When a (100)-oriented InAg<sub>2</sub>Mg<sub>2</sub> surface (No. 127) (3.8 Å slab) is calculated with DFT-PBEsol, the surface energy per unit area is 0.9 J m-2.
We ran DFT (r2SCAN) on a neutral C monovacancy in ZrHf<sub>4</sub>CN<sub>4</sub> (No. 107) (50 atoms per supercell) and found that its mean outward relaxation of the nearest neighbours around the defect is 0.065 Å and its largest displacement of a host atom is 0.117 Å.
When a (10-10)-oriented Pt<sub>2</sub>Ir surface (No. 164) (21.5 Å slab) is calculated with DFT-PBEsol, the density of states within about 0.2 eV of the Fermi energy is 1.467 states/eV per atom.
When a (101)-oriented ZnFe surface (No. 123) (10.5 Å slab) is calculated with DFT-PBEsol, the E<sub>vac</sub> − E<sub>F</sub> is 4.9 eV.
We ran DFT-PBEsol on B1 SrS and found that its cell length a is 5.977 Å, its theoretical density is 3.724 g/cm^3, its ⟨d<sub>NN</sub>⟩ is 2.988 Å and its mean interatomic distance between sulfur and its 6 nearest neighbouring atoms is 2.988 Å. Experimentally, it has a = 6.02 Å (cubic) and a density of 3.7 g/cm³ (cubic, 288 K).
We ran DFT-PBEsol on a neutral O monovacancy (site 2 of 6) in AlInCd<sub>3</sub>O<sub>6</sub> (No. 160) (33-atom supercell, elemental reference states) and found that its ΔE<sub>f</sub> is 2.3 eV.
When a sheet of VPtS4 (C2/m) (2 layers) is calculated with HSE06+D3(BJ), the net magnetization is 0.2 μB/atom.
We ran HISS on a (101)-oriented TaZrC<sub>2</sub> surface (No. 129) (9.1 Å slab) (remark: doubtful) and found that its E<sub>vac</sub> − E<sub>F</sub> is 4.0 eV.